{"compound": "triclinic Cu2GeO3", "space_group": "P-1, triclinic", "method": "r2SCAN", "shear modulus [GPa]": 28, "E-modulus [GPa]": 78}
{"compound": "YReCo", "space_group": "Imma", "system": "(011) surface", "method": "r2SCAN", "work function φ [eV]": 2.9}
{"compound": "Er3Co2Ge4", "space_group": "C2/m", "method": "r2SCAN", "shear modulus [GPa]": 62, "E-modulus [GPa]": 155}
{"compound": "La2CoMnO6", "space_group": "P21/c", "method": "r2SCAN+U, averaged at 300 K", "mean hole effective mass m_h* [mₑ]": 1.05}
{"compound": "triclinic Tl2SiTe3", "space_group": "P-1, triclinic", "system": "temperature: 600, bands: hse06, carriers: electrons, doping: 19", "method": "AMSET without the carriers' screening of phonons (r2SCAN's bands fitted to HSE06's, with spin-orbit coupling)", "μ_n at 600 K from AMSET [cm² V⁻¹ s⁻¹]": 9, "AMSET-calculated n-type mobility at 600 K along the axis with the second-highest mobility [cm² V⁻¹ s⁻¹]": 7, "POP share of the total electron scattering rate at 600 K (pure crystal) [%]": 91, "electron POP scattering rate at 600 K (undoped crystal) [per ps]": 242.4, "electron drift mobility μ computed using AMSET at a carrier density of 10¹⁹ cm⁻³ and 600 K [cm² V⁻¹ s⁻¹]": 9, "σ (AMSET, n_e = 10¹⁹ cm⁻³, T = 600 K) [S/cm]": 14}
{"compound": "hexagonal AgSrP", "space_group": "P63/mmc, hexagonal", "method": "DD-RSH-CAM with spin-orbit coupling", "theoretical energy band gap [eV]": 0.9}
{"compound": "CsBaBiUO7", "space_group": "Imma", "system": "(010) surface", "method": "r2SCAN", "surface energy per unit area [J m-2]": 0.9}
{"compound": "AlFe2B2 MAB phase", "method": "r2SCAN", "E_form [eV/atom]": -0.3}
{"compound": "monoclinic SnAlF5", "space_group": "P21/c, monoclinic", "method": "HSE06, on the structure from r2SCAN, of the electrons alone, at long wavelengths", "birefringence Δn calculated with HSE06": 0.045, "HSE06 refractive index": 1.560}
{"compound": "NaCl-type scandium monoselenide", "system": "spin-orbit: if heavy", "method": "anisotropic Eliashberg theory in r2SCAN", "superconducting transition temperature from anisotropic Eliashberg theory in r2SCAN, including any correction for spin-orbit coupling [K]": 10.8}
{"compound": "rhombohedral GeAs2Te4", "space_group": "R-3m, rhombohedral", "method": "r2SCAN+rVV10", "total magnetic moment per atom [μB per atom]": 0.0}
{"compound": "Ti3O2N2", "space_group": "Cmmm", "method": "r2SCAN", "bulk elastic modulus [GPa]": 212}